Computed values

r²SCAN+U predicts that V₁₃BaO₁₈ (space group P1) has a Ba 5p electron count per atom (filled states) of 5.9, a Ba 5p-band center vs. VBM (occupied states) of -13.32 eV, a V 3d electron count per atom (filled states) of 3.3, a V 3d-band center vs. VBM (occupied states) of -2.44 eV, an O 2p electron count per atom (filled states) of 5.1 and an O 2p-band center vs. VBM (occupied states) of -5.23 eV. r2SCAN gives Mn₂La₃N₆ (space group I4/mmm) a N 2p electron count per atom (filled states) of 4.0 and a centroid of the occupied N 2p PDOS (E_F = 0) of -2.71 eV. r2SCAN gives WSc₂Si₂ (space group P4/mbm) a Sc 3d electron count per atom (filled states) of 1.9, a centroid of the occupied Sc 3d PDOS (E_F = 0) of -1.89 eV, a W 5d electron count per atom (filled states) of 5.2, a centroid of the occupied W 5d PDOS (E_F = 0) of -1.54 eV, a Si 3p electron count per atom (filled states) of 3.1 and a centroid of the occupied Si 3p PDOS (E_F = 0) of -2.91 eV. r²SCAN+rVV10 gives C₇H₅Cl₃O (space group P2₁/c) a Cl 3p electron count per atom (filled states) of 5.1 and a Cl 3p-band center vs. VBM (occupied states) of -2.95 eV. r²SCAN+rVV10 predicts that Rb4LaY3Te8 (space group R-3m) has a Te 5s electron count per atom (filled states) of 1.7, a Te 5s-band center vs. VBM (occupied states) of -9.91 eV, a Te 5p electron count per atom (filled states) of 4.9 and a Te 5p-band center vs. VBM (occupied states) of -1.54 eV. r2SCAN gives GaNiDy₃Se₇ (space group P6₃) a Dy 5d electron count per atom (filled states) of 1.8, a Ni 3d electron count per atom (filled states) of 8.5, a Ni 3d-band center vs. VBM (occupied states) of -2.31 eV, a Ga 4s electron count per atom (filled states) of 1.0, a Ga 4s-band center vs. VBM (occupied states) of -7.45 eV and a Ga 4p electron count per atom (filled states) of 1.8. r2SCAN predicts that AgPdLa (space group P6̄2m) has an Ag 4d electron count per atom (filled states) of 9.8 and a centroid of the occupied Ag 4d PDOS (E_F = 0) of -4.99 eV. r2SCAN predicts that Co₄Si (space group I4/m) has a Co 3d electron count per atom (filled states) of 7.8, a centroid of the occupied Co 3d PDOS (E_F = 0) of -2.87 eV, a Si 3p electron count per atom (filled states) of 3.3 and a centroid of the occupied Si 3p PDOS (E_F = 0) of -5.13 eV. r²SCAN+rVV10 gives AuAsSe (space group Cm) a Se 4p electron count per atom (filled states) of 4.4 and a centroid of the occupied Se 4p PDOS (E_F = 0) of -4.04 eV. r2SCAN gives In₃Pt₁₂Hf (space group P4/mmm) a Hf 5d electron count per atom (filled states) of 2.9, a centroid of the occupied Hf 5d PDOS (E_F = 0) of -3.76 eV, a Pt 5d electron count per atom (filled states) of 9.0, a centroid of the occupied Pt 5d PDOS (E_F = 0) of -3.24 eV, an In 5s electron count per atom (filled states) of 1.2 and a centroid of the occupied In 5s PDOS (E_F = 0) of -6.29 eV. r2SCAN gives ZnAg₄La (space group F4̄3m) a La 5d electron count per atom (filled states) of 2.6, a centroid of the occupied La 5d PDOS (E_F = 0) of -2.43 eV, a La 4f electron count per atom (filled states) of 0.2, a centroid of the occupied La 4f PDOS (E_F = 0) of -1.88 eV, an Ag 4d electron count per atom (filled states) of 9.8 and a centroid of the occupied Ag 4d PDOS (E_F = 0) of -5.04 eV. r2SCAN gives Mn₃Ba₂As₂O₂ (space group I4/mmm) an As 4p electron count per atom (filled states) of 4.5, a centroid of the occupied As 4p PDOS (E_F = 0) of -3.60 eV, an O 2p electron count per atom (filled states) of 5.2 and a centroid of the occupied O 2p PDOS (E_F = 0) of -4.55 eV.